Ta at the Σ9 (111)/(-1-15)[1-10] asymmetric tilt grain boundary in fcc Cu, 1.0 solutes per nm² of boundary / RPBE (remark: the same calculation in r2SCAN missed its lab check; a lower structure may exist) / segregation energy at the most stable site, relative to the most stable site in bulk Cu (negative = bound) -0.35 eV